Simulation summary

compound  space group  system  functional  remark  conduction band minimum below the vacuum level [eV]  expt.
orthorhombic HfSn2GeO8 (100)  Cmmm  film thickness 9.9 Å  DFT (PBEsol)  -  5.89  -
orthorhombic MgCdZnTe3 (010)  Imm2  film thickness 11.2 Å  mTASK  -  2.52  -
monoclinic Rb2Cd2SSe2 (110)  C2/m  film thickness 12.2 Å  hybrid DFT (HSE06)  -  1.99  -
zinc-blende CdSe (110)  F-43m  film thickness 10.8 Å  DFT (r2SCAN)  -  4.31  CdSe (hexagonal, P63mc): electron affinity = 4.95 eV
monoclinic CsPdBr3 (010)  C2/m  film thickness 10.7 Å  mBEEF  -  4.70  -
monoclinic Sb3AsS6  P21/m  nanosheet, thickness of 2 layers  v2-sregTM  -  4.73  -
monoclinic In2Al2PSb3 (010)  Cm  film thickness 10.9 Å  DFT (LDA)  -  4.31  -
orthorhombic MgInBr3 (010)  Pnma  film thickness 7.8 Å  HSEsol  -  2.81  -
KPdH  Cmcm  (100) surface, 8.2 Å film  r2SCAN+SOC  -  2.50  -
Mg5CdS6  -  (010) film, about 11 Å thick ({110} on the underlying cubic axes), with Se for the outermost S  DFT (PBEsol)  -  3.75  -
orthorhombic K2PdS2 (010)  Cmc21  film thickness 11.5 Å  DFT (LDA)  -  3.13  -
anticotunnite Li2O (001)  -  film thickness 11.7 Å  HSE12s  -  0.89  -
monoclinic LuO2 (010)  C2/m  film thickness 5.3 Å  DFT (PBEsol)  -  1.76  -
rhombohedral MgGa2Te4  R-3m  nanosheet, thickness of 2 layers  r2SCAN+rVV10  -  4.31  -
tetragonal NaAuC2 (110)  P4/mmm  film thickness 13.1 Å  hybrid DFT (HSE06)  -  3.80  -
LuVO3  Pnma  (100) surface, 8.3 Å film  DFT (r2SCAN)  -  3.18  -
Mg2PbS3  -  (11-20) thin film, approximately 8 Å thick, indexed in the ordered unit cell, with Sn on the outermost Pb sites  DFT (PBEsol)  -  3.51  -
BaZnO2  Pna21  (100) surface, 6.3 Å film  GAM  -  1.32  -
rhombohedral CuP2BiSe6  R-3  nanosheet, 1 ML  rev-vdW-DF2  doubtful  4.77  -
NaSrBi  -  (10-10) film, about 7 Å thick (on the ordered crystal's own axes)  DFT (LDA)  -  3.21  -
monoclinic In4GaPSb4 (010)  Cm  film thickness 4.5 Å  hybrid DFT (HSE06)  -  3.55  -
rhombohedral InGa2AlO6 (11-20)  R-3  film thickness 5.2 Å  DFT (LDA)  -  5.38  -
tetragonal Na3GaI4 (100)  I4/mmm  film thickness 9.6 Å  DFT (PBEsol)  -  2.48  -
tetragonal Tl2PtCl5Br (100)  I4mm  film thickness 13.8 Å  DFT (LDA)  -  5.54  -